First-principles data

1. wurtzite GaN (space group P63mc), Li on Ga's site, charge 0, spin 1, about Cs symmetry, nucleus: Ga with 4 N at 1.91 to 1.96 Å, 3.84 Å from the atom with the most spin, mean of 2 alike: PBEsol on HSE06 geometries ⁶⁹Ga quadrupolar coupling constant CQ -11.9 MHz, local spin population from Voronoi analysis 0.002 electrons